TaVFe2Sb2 (Pm) by r²SCAN => electron effective mass at 4° from the normal to the ab plane 0.47 mₑ, effective mass of electrons along the crystallographic b axis 0.51 mₑ, electron effective mass in a direction tilted 4 degrees from the a axis 0.56 mₑ
Ag₂Au₈Al (C2/m) by r²SCAN => ε″ (interband, 3 eV) 7.8, ε″ (interband, 5 eV) 4.3
Sr₂Ni₅Cu₁₂ (R3̄m) by r²SCAN => magnetization 0.046 T, DOS spin polarization at EF -9 %
Li₂AcPO (Cmcm) by r²SCAN => number of 6d electrons per actinium atom in filled states 1.6, occupied Ac 6d band centre relative to the VBM -3.43 eV, number of 5f electrons per actinium atom in filled states 0.5, occupied Ac 5f band centre relative to the VBM -2.95 eV, number of 3p electrons per phosphorus atom in filled states 4.3, occupied P 3p band centre relative to the VBM -1.72 eV